Computed values

When ZrO2 (polar orthorhombic Pca2₁) doped with Lu on 6.25% of the cation sublattice and charge-balanced by vacancies on 1.56% of O sites (ε = -2% (biaxial), (111) film, Zr30Lu2O63 SQS supercell, uniform P reversal along the tetragonal-mediated path) is calculated with PBEsol (remark: not checked against measurements), the relative energy of the reversed state (initial state = 0, dopants not redistributed) is 8.0 meV per formula unit and the ½ΔP on switching, c-axis component is 52.2 μC/cm².
We ran LDA on polar orthorhombic (Pca21) HfO2 with Sc on 3.12% of the cation sites and P on 3.12% of the cation sites (stress-free, one quasi-random Hf30ScPO64 cell, uniform polarization reversal with the polar and spacer layers swapping roles) (remark: not checked against measurements) and found that its relative energy of the reversed state (initial state = 0, dopants not redistributed) is -2.4 meV per formula unit and its ½ΔP on switching, c-axis component is 51.7 μC/cm².
We ran r2SCAN on polar orthorhombic (Pca21) HfO2 with Se on 3.12% of the anion sites (stress-free, Hf32O62Se2 cell, uniform polarization reversal through the tetragonal structure) (remark: not checked against measurements; the tetragonal structure is distorted) and found that its relative energy of the reversed state (initial state = 0, dopants not redistributed) is 0.0 meV per formula unit and its ½ΔP on switching, c-axis component is 59.3 μC/cm².
We ran LDA on polar Pca2₁ ZrO2 with cation-site fractions of 6.25% Ca and 12.5% Ta (all stresses relaxed to zero, one SQS model Zr26Ta4Ca2O64, homogeneous (not domain-wall) switching with polar and spacer layers swapped) (remark: not checked against measurements) and found that its relative energy of the reversed state (initial state = 0, dopants not redistributed) is 4.4 meV per formula unit and its ½ΔP on switching, c-axis component is 54.5 μC/cm².
When polar Pca2₁ HfO2 with cation-site fractions of 9.38% Y and 9.38% V (all stresses relaxed to zero, one SQS model Hf26Y3V3O64, homogeneous (not domain-wall) switching with polar and spacer layers swapped) is calculated with r2SCAN (remark: not checked against measurements), the relative energy of the reversed state (initial state = 0, dopants not redistributed) is 13.6 meV per formula unit and the ½ΔP on switching, c-axis component is 34.7 μC/cm².
When polar orthorhombic (Pca21) HfO2 with Mg on 3.12% of the cation sites and compensating vacancies on 1.56% of the O sites ((001) film at +2% biaxial strain, one quasi-random Hf31MgO63 cell, uniform polarization reversal through the tetragonal structure) is calculated with r2SCAN (remark: not checked against measurements; the tetragonal structure is no minimum here, so the path may pass by others), the relative energy of the reversed state (initial state = 0, dopants not redistributed) is 8.9 meV per formula unit and the ½ΔP on switching, c-axis component is 40.4 μC/cm².
We ran LDA on polar orthorhombic (space group No. 29) ZrO2 with Sc on 6.25% of cation sites, compensating V_O on 1.56% and uncompensated V_O on 3.12% of O sites (zero stress, single Zr30Sc2O61 SQS, homogeneous polarization switching via the tetragonal phase) (remark: not checked against measurements) and found that its relative energy of the reversed state (initial state = 0, dopants not redistributed) is 9.5 meV per formula unit and its ½ΔP on switching, c-axis component is 52.0 μC/cm².
When Mg-Hf co-doped wurtzite Al0.67Sc0.33N with 4.17% Mg and 4.17% Hf on the cation sites (zero pressure, single Al28Sc16Hf2Mg2N48 SQS realization, uniform (no nucleation or domain walls) switching through the layered hexagonal structure) is calculated with PBEsol (remark: not checked against measurements), the relative energy of the reversed state (initial state = 0, dopants not redistributed) is 6.5 meV per formula unit and the ½ΔP on switching, c-axis component is 100.4 μC/cm².